optB88-vdW//r2SCAN+rVV10 predicts that the reaction O-H* + Ru(EtCp)2 → O-Ru(EtCp)* + EtCpH (Ru(EtCp)2 = bis(ethylcyclopentadienyl)ruthenium) at a full inhibitor layer of 3-hexyne (bound by hexyne + H* → C6H11*; 2.5 per nm²) on amorphous HfO2 with 6.7 OH per nm² (1.19 nm² cell) (remark: not checked against measurements; from a constrained structure, not a true saddle; one patch of a glass that a learned potential made) has an apparent activation energy relative to the separated reactants of 1.60 eV, a reaction barrier from the adsorbed state of 2.58 eV and a ΔE$_{TS}$ = E$_{TS}$(with inhibitor) − E$_{TS}$(without inhibitor), best site on each surface of 1.20 eV.
r2SCAN-D4//ωB97X-D3(BJ) gives cleavage of the InH–H$_{2}$O bond in gas-phase InH(OH$_{2}$) (remark: not checked against measurements) a ΔE$_{diss}$(0 K) of 0.31 eV.
transition-state theory on rev-vdW-DF2//r2SCAN+rVV10 predicts that the reaction Ru(tmm)(CO)3 → Ru(tmm)(CO)2* + CO (Ru(tmm)(CO)3 = tricarbonyl(trimethylenemethane)ruthenium) at a full inhibitor layer of (dimethylamino)trimethylsilane (bound by SiMe3(NMe2) + H* → SiC3H9* + C2H7N; 3.0 per nm²), less one molecule per cell, on hydroxylated m-ZrO$_{2}$($\bar{1}$11) surface (4.5 bridging OH/nm²) (1.33 nm² cell, gas at 10 Pa) (remark: not checked against measurements; an unconfirmed saddle; with estimated vibrations) has an Arrhenius activation energy E$_{a}$ with the adsorbed state as initial state, T = 250 °C of 2.04 eV, a log10 of the rate constant from the adsorbed state in s⁻¹ at 250 °C of -6.9, a log10 of the reverse rate constant in s⁻¹ at 250 °C of 10.4 and a log10 γ (γ = reaction probability per collision) at 250 °C of -18.1.
ωB97M-V//ωB97X-D3(BJ) gives the gas-phase ion-pair formation e⁻ + CHFBrI → CHFI⁺ + Br⁻ + e⁻ (remark: not checked against measurements) a thermodynamic threshold energy at 0 K of 7.54 eV.
transition-state theory with Eckart tunneling on ωB97M-V//ωB97X-D3(BJ) gives the gas-phase reaction HfCpCl3 + Si(OOH)(OSiH3)3 → Hf(OOSi(OSiH3)3)Cl3 + CpH (second reactant: a molecular model of a hydroperoxide; surface modeled: silica) (remark: not checked against measurements; another of the model's groups binds in the highest saddle, which may lie too low; part of the path wasn't followed, so the barrier may be higher) a common logarithm of the high-pressure limiting rate coefficient in cm³ molecule⁻¹ s⁻¹ at 100 °C of -24.6, a common logarithm of the high-pressure limiting rate coefficient in cm³ molecule⁻¹ s⁻¹ at 200 °C of -23.3, a common logarithm of the high-pressure limiting rate coefficient in cm³ molecule⁻¹ s⁻¹ at 300 °C of -22.4 and a common logarithm of the high-pressure limiting rate coefficient in cm³ molecule⁻¹ s⁻¹ at 400 °C of -21.7.
LAK on r2SCAN geometries gives an O atom (bonded to 1 In and 3 Zn; 3.01 Å from the defect) at interstitial H (charge -1; as H on metal; nearest metals Zn at 1.7 Å, Zn at 1.8 Å, In at 2.2 Å, Zn at 3.3 Å and Zn at 3.3 Å) in indium zinc oxide (amorphous, 1 In per 1 Zn) (remark: such values missed their lab check; a learned potential made the glass; usually not the lowest form at this charge; includes a lasting rearrangement of the glass) a ¹⁷O NMR quadrupolar coupling parameter C_Q of 1.42 MHz.
transition-state theory on rev-vdW-DF2//r2SCAN+rVV10 gives bis(ethylcyclopentadienyl)ruthenium adsorbed on a full inhibitor layer of acetylacetone (enol) (bound by Hacac + NH2* → C5H7O2* + NH3; 3.4 per nm²) on a-Si$_{3}$N$_{4}$ slab terminated by NH$_{2}$ (4.3 nm⁻²) and NH (4.3 nm⁻²) (1.16 nm² cell) (remark: not checked against measurements; one patch of a glass that a learned potential made; the slab has a lower form; with estimated vibrations) an activation energy for molecular desorption from the Arrhenius equation at 250 °C of 0.56 eV, a log10 k$_{des}$ (k$_{des}$ in s⁻¹) for desorption of the intact molecule at 150 °C of 11.6 and a log10 k$_{des}$ (k$_{des}$ in s⁻¹) for desorption of the intact molecule at 250 °C of 12.9.
ωB97M-V//ωB97X-D3(BJ) gives the gas-phase reaction Al(CH3)3 + Si(OH)(OSiH3)3 → Al(CH3)2(OH) + Si(CH3)(OSiH3)3 (second reactant: a molecular model of a lone silanol; surface modeled: silica) (remark: not checked against measurements) an enthalpy change of the reaction at 298 K of -41.3 kJ/mol, a Gibbs free energy of the products relative to the reactants at 100 °C and 1 bar of -35.4 kJ/mol, a Gibbs free energy of the products relative to the reactants at 200 °C and 1 bar of -34.7 kJ/mol, a Gibbs free energy of the products relative to the reactants at 300 °C and 1 bar of -34.1 kJ/mol and a Gibbs free energy of the products relative to the reactants at 400 °C and 1 bar of -33.7 kJ/mol.
r2SCAN+rVV10 gives a t-Hf$_{0.5}$Zr$_{0.5}$O$_{2}$ (110) slab in vacuum (P42/nmc, 6 cation layers) (indexed on a 3.6 × 3.6 × 5.2 Å cell, Hf and Zr in alternate planes, with 2 × (O added as a peroxide) on each face per 26 Å² cell) (remark: the same calculation in HSE06 missed its lab check; it may have no barrier to the lower form; only metastable; the k-mesh can miss a band edge) an ionization energy from the bulk VBM averaged over both surfaces of 9.59 eV.
r2SCAN on HSE06 geometries gives an Al antisite on the N site (Al$_{N}$) in aluminum nitride (charge +1, spin 3/2, about C3v symmetry, nucleus: N with 4 Al at 1.86 to 1.91 Å, 3.19 Å from the atom with the most spin, mean of 6 alike) a ∫(ρ↑ − ρ↓) dV over the atom's Voronoi cell of 0.063 electrons.
r2SCAN meta-GGA gives a free-standing 1.8 nm thick (110) film of titanium nitride (Fm$\bar{3}$m, cubic) (12 atomic layers) (remark: not checked against measurements; magnetic here, unlike the bulk, perhaps spuriously) an energy per atom relative to the bulk crystal at 0 K of 0.195 eV per atom and an excess energy per unit nominal surface area at 0 K of 2.95 J m⁻².
r2SCAN+rVV10 gives the reaction PhSH → SPh* + H* (by S-H scission, opening one of the surface's Si-O bonds; PhSH = benzenethiol) on amorphous SiO2 with 4.1 OH per nm² (1.45 nm² cell) (remark: one patch of a glass that a learned potential made; the slab has a lower form) a transition-state Bader charge of the reacting O atom of -1.56 e, a transition-state Bader charge of the reacting Si atom of 3.24 e, a transition-state Bader charge of the reacting S atom of -0.42 e and a transition-state Bader charge of the reacting H atom of 0.43 e.
ωB97M-V//ωB97X-D3(BJ) gives the gas-phase dissociation GaH2(NEtMe)⁻ → GaH(NEtMe) + H⁻ (remark: not checked against measurements; the ion is at best metastable) an energy of dissociation at 0 K of 2.68 eV.
DFT (PBEsol) predicts that Hf$_{0.5}$Zr$_{0.5}$O$_{2}$:(In,Ta) in the polar Pca2₁ phase, on 3.12% and 3.12% of cation sites respectively (stress-free, one quasi-random Hf15Zr15InTaO64 cell, single domain, axis 1 the long one and 3 along the polarization as counted from fluorite) (remark: not checked against measurements) has a C11 of 368 GPa, a C22 of 383 GPa, a C33 of 372 GPa, a C23 of 128 GPa, a C13 of 112 GPa and a C12 of 146 GPa.
LAK on r2SCAN geometries predicts that an O atom (bonded to 1 In, 1 Ga and 1 Zn; 3.85 Å from the defect) at interstitial H (charge -1; as a hydroxyl; nearest metals Ga at 2.3 Å, In at 2.4 Å, Zn at 2.7 Å, In at 2.7 Å and Zn at 2.8 Å) in amorphous 2:1:2 indium-gallium-zinc oxide (remark: such values missed their lab check; a learned potential made the glass; it may ionize in a larger cell; metals trap two of the electrons, and in HSE06 such forms are almost never as stable as charge +1) has a ¹⁷O NMR quadrupolar coupling parameter C_Q of 4.40 MHz.
r2SCAN+rVV10//rev-vdW-DF2 gives the loss of one H atom from adsorbed HCHO to the Ir(211) surface, leaving HCO* and H* (remark: the same calculation in rev-vdW-DF2 missed its lab check) an activation energy from the adsorbed reactant of 0.10 eV and an apparent activation energy relative to the gas-phase reactant of -1.95 eV.